Al$_{2}$SiO$_{5}$/GaN(0001), added S atom (bonded to 3 Ga at 2.23 to 2.25 Å; 0.6 Å into the GaN from the interface at the N face (000-1) of GaN) at an N dangling bond (backed by three Ga) with S in place of the N (charge 0; 0.6 Å into the GaN from the interface at the N face (000-1) of GaN) in a stack
functional: PBEsol ΔSCF on HSE06 geometries
remark: atoms' shifts narrowly missed their lab check; one small model of the interface
S 2p3/2 BE referenced to the GaN VBM (calibrated to a single experimental peak): 160.82 eV

surface-fluorinated ($\bar{1}$11)-oriented monoclinic HfO$_{2}$ (fluorine areal density 18.3 nm⁻²), S atom (in F3S, which has no bond to the surface; bonded to 3 F) of reacted SF4 (split into F3S (with no bond to the surface) and F (on Hf)), coverage 0.76 per nm²
functional: r2SCAN ΔSCF on r2SCAN+rVV10 geometries
remark: its lab check passed, but had no case like this; the surface is metastable, as it has a lower form; other products may be lower; less sure, as electrons probably drifted into a level that the hole pulls down; functionals disagree widely
S 2p3/2 BE (vs. E$_{vac}$ of the adsorbate-free surface, one-point calibration to experiment): 178.08 eV

adsorbate-free Ni(111), S atom (in C2H5S; bonded to C, and to 3 Ni of the surface) of reacted EtSH (split into C2H5S (on Ni) and H (on Ni)), coverage 1.20 per nm²
functional: r2SCAN ΔSCF on r2SCAN+rVV10 geometries
remark: its lab check passed, but had no case like this; other products may be lower
BE(S 2p3/2) relative to the Fermi edge with single-line experimental calibration: 162.30 eV

clean In$_{0.5}$Ga$_{0.5}$As(110) slab, S atom (bonded to H and C, and to Ga of the surface) of intact adsorbed EtSH, coverage 0.69 per nm²
functional: r2SCAN ΔSCF on r2SCAN+rVV10 geometries
remark: its lab check passed, but had no case like this; the alloy is an ordered stand-in
S 2p3/2 BE (vs. E$_{vac}$ of the adsorbate-free surface, one-point calibration to experiment): 168.47 eV